## polar orthorhombic (Pca21) HfO2 with Al on 12.5% of the cation sites, Ce on 6.25% of the cation sites and compensating vacancies on 3.12% of the O sites, stress-free, one quasi-random Hf26Al4Ce2O62 cell, uniform polarization reversal with oxygen crossing the cation planes, through Pbcm
r²SCAN+rVV10 results
remark: not checked against measurements
polarization switching barrier: 174.8 meV per formula unit
energy offset of the reversed-polarization state from the starting state, without dopant migration: 7.9 meV per formula unit
c-axis spontaneous polarization, half the polarization change on switching: 81.1 μC/cm²

## gaseous GeOBr2, name: dibromooxogermanium
ωB97X-D3(BJ) results
zero-point vibrational energy (ZPVE): 0.134 eV

## low-density amorphous InGaZnO4 (5.53 g/cm³), O atom (neighbours Zn at 1.88 Å (which has 2 O), Zn at 1.90 Å (4 O), In at 2.14 Å (5 O); 3.37 Å from the defect) at an O vacancy holding one H (charge 0; as H on metal; the missing O was bonded to 2 In, 1 Ga and 1 Zn; nearest metals Zn at 1.6 Å, In at 2.1 Å, In at 2.7 Å, Ga at 3.2 Å and Zn at 3.5 Å)
LAK on r²SCAN geometries results
remark: a learned potential made the glass; this form is never the stable one in HSE06
s contribution to the local spin moment in the PAW sphere: 0.004 electrons
p component of the local spin magnetization in the PAW sphere: 0.054 electrons

## bare Cu(111) versus amorphous HfO2 with 6.7 OH per nm², initial uptake of tetrakis(tert-butoxo)hafnium with no inhibitor, precursor at 10 Pa
transition-state theory on optB88-vdW//r²SCAN+rVV10 (no better than guessing on published processes) results
remark: r2SCAN+rVV10 missed its lab check on sticking probabilities; first steps on ideal surfaces, not a film's selectivity; one patch of a glass that a learned potential made; this approach missed its lab check on selectivity
orders of magnitude by which uptake on Cu(111) is faster than on HfO2 at 150 °C: -0.5

## amorphous MoO3 with an OH density of 4.1 nm⁻², as a model of native Mo oxide, reaction O-H* + Ru(tmm)(CO)3 → O-Ru(CO)3(tmm·H)* (Ru(tmm)(CO)3 = tricarbonyl(trimethylenemethane)ruthenium) at a full inhibitor layer of (dimethylamino)trimethylsilane (bound by SiMe3(NMe2) + H* → SiC3H9* + C2H7N; 2.7 per nm²), less one molecule per cell,, 1.46 nm² cell, gas at 10 Pa
transition-state theory on HSE06-D3(BJ)//r²SCAN+rVV10 results
remark: not checked against measurements; a structure isn't fully relaxed; from a constrained structure, not a true saddle; one patch of a glass that a learned potential made; with estimated vibrations
Arrhenius activation energy for reaction from the adsorbed state (250 °C): 0.74 eV
lg(k/s⁻¹) for the reaction starting from the adsorbed state, 250 °C: 6.0
log10 of the forward rate per site in s⁻¹ at 250 °C, ignoring the reverse reaction: -0.8

## PdLa (space group Cmcm, #63), (101) top surface, current along [10-1], single crystal with fully diffuse surfaces
r²SCAN + a Boltzmann size-effect model results
remark: not checked against measurements; its bulk resistivity comes from a calculation that missed its lab check
film resistivity ρ at t = 5 nm, T = 295 K: 34.0 micro-ohm cm
film resistivity ρ at t = 10 nm, T = 295 K: 26.7 micro-ohm cm
film resistivity ρ at t = 20 nm, T = 295 K: 23.0 micro-ohm cm

## Σ17(530) symmetric grain boundary with a [001] tilt axis in FCC Rh
r2SCAN meta-GGA results
minimum Rh–Rh separation: 2.40 Å

## Sn(NMe2)4 adsorbed on Ge(100)-(2×1), with one Cl on each dimer atom, coverage 0.78 per nm², intact
HSE06-D3//r²SCAN+rVV10 results
remark: not checked against measurements; the gap nearly closes, so it's sensitive to the cell and method; at best metastable, as a reacted form is lower in r2SCAN+rVV10
adsorbate binding energy Eb (more negative = stronger binding): -0.62 eV

## bare W(110), reaction [C5H4N]* + Hf(NMe2)4 → NMe2* + [C5H4N]Hf(NMe2)3* (Hf(NMe2)4 = tetrakis(dimethylamido)hafnium) at a full inhibitor layer of pyridine (bound by pyridine → C5H4N* + ½ H2; 4.7 per nm²), 1.48 nm² cell
rev-vdW-DF2//r²SCAN+rVV10 results
remark: not checked against measurements; from a constrained structure, not a true saddle
apparent barrier (transition state vs. separated reactants): 4.06 eV
ΔE‡ (from the adsorbed state): 4.63 eV

## MeSH adsorbed on bare β-Mo2N(001), coverage 0.69 per nm², intact
rev-vdW-DF2 results
remark: the same calculation in r2SCAN+rVV10 missed its lab check; the surface is metastable, as it has a lower form; at best metastable, as a reacted form is lower in r2SCAN+rVV10
adsorbate binding energy Eb (more negative = stronger binding): -1.21 eV

## bare monoclinic ZrO2(-111), ordered monolayer of the carboxylic acid C3H6O2 (R-COOH → RCOO* + H*, R = ethyl, H* on a surface anion), 4.51 molecules per nm², 2 per cell
rev-vdW-DF2 results
remark: this kind of calculation missed its lab check; such changes were mostly too negative
work function shift relative to the uncoated surface, from the vacuum potential step in the absence of band bending: -0.91 eV

## amorphous indium-gallium oxide (3:1 In:Ga), In atom (bonded to 6 O; 3.60 Å from the defect) at an O vacancy holding two H (charge 0; as two H on metals; the missing O was bonded to 3 In; nearest metals In at 1.9 Å, In at 2.1 Å, In at 2.1 Å, In at 3.7 Å and In at 3.7 Å)
LAK on r²SCAN geometries results
remark: such values missed their lab check, which had only other elements; a learned potential made the glass
¹¹⁵In C_Q: 156 MHz

## cleavage of bromine from surface-bound SiBrN(CH3)2, with SiN(CH3)2 and Br both staying adsorbed, on tetragonal MoSi2(112) terminated by silicon
rev-vdW-DF2 results
Si–Br distance in the transition state, breaking bond: 2.50 Å
modulus of the imaginary harmonic frequency of the transition structure on a rigid slab: 50 cm^-1
Bader charge on the adsorbate in the transition state (net): -0.57 e
change in forward activation energy on including zero-point energy: -0.02 eV

## α-cristobalite SiO2(101) with 4.9 single silanols per nm², ordered monolayer of the aminosilane C8H21NSi (O-H* + R-SiMe2(NMe2) → O-SiMe2R* + HNMe2, R = butyl), 2.45 molecules per nm², 2 per cell
BEEF-vdW on rev-vdW-DF2 geometries results
remark: not checked against measurements
SAM formation energy per molecule vs the unfunctionalized surface and gas-phase precursor (negative if exothermic): -1.07 eV

## aqueous-phase substitution reaction [Ag(NH3)(H2O)]⁺ + NH3 → [Ag(NH3)2]⁺ + H2O
PBE0-D3(BJ)/SMD//B3LYP-D4 with 12 explicit outer waters results
remark: the same calculation in ωB97M-V/SMD missed its lab check; the method's mean absolute error on like measurements is 2.2 log units
log stability constant (log₁₀ K) at 25 °C: 3.0

## a shorted capacitor of polar (Pca21) Hf0.5Zr0.5O2 (001) between Mo(110) electrodes, 8 cation planes thick, ordered alloy, bcc Mo strained to fit the film, abrupt single-domain model, polarization counted from cubic fluorite, polarized from bottom to top, with one O vacancy between cation planes 7 and 8 from the bottom, on a site that is fourfold in the bulk, one per 79 Å², neutral cell, planes counted from the interface that the polarization points away from
r²SCAN+rVV10 results
remark: not checked against measurements
energy shift of the bands in cation layer 1 upon defect formation (EF set to zero): 0.01 eV
energy shift of the bands in cation layer 2 upon defect formation (EF set to zero): 0.02 eV
energy shift of the bands in cation layer 3 upon defect formation (EF set to zero): 0.03 eV
energy shift of the bands in cation layer 4 upon defect formation (EF set to zero): 0.04 eV
energy shift of the bands in cation layer 5 upon defect formation (EF set to zero): 0.05 eV
energy shift of the bands in cation layer 6 upon defect formation (EF set to zero): 0.05 eV